{"compound": "CsScSe2", "space_group": "R-3m", "method": "DFT (PBE)", "volumetric mass density [g/cm³]": 4.70, "cohesive energy [eV atom⁻¹]": 4.09}
{"compound": "SrCaCd", "space_group": "P4/mbm", "method": "DFT (r2SCAN)", "volumetric mass density [g/cm³]": 3.53, "energy above the lowest-energy combination of other phases [meV atom⁻¹]": 22, "cohesive energy [eV atom⁻¹]": 1.88, "total density of states (TDOS) at EF [per eV per atom]": 0.76}
{"compound": "Mn2FeO2(AsO4)", "space_group": "P-1, no. 2", "method": "r²SCAN+U", "volumetric mass density [g/cm³]": 4.67, "energy above the lowest-energy combination of other phases [meV atom⁻¹]": 27}
{"compound": "Li2MgHgSb2", "space_group": "P-4m2", "method": "r²SCAN+rVV10", "volumetric mass density [g/cm³]": 5.49, "energy above the lowest-energy combination of other phases [meV atom⁻¹]": 22, "cohesive energy [eV atom⁻¹]": 2.38}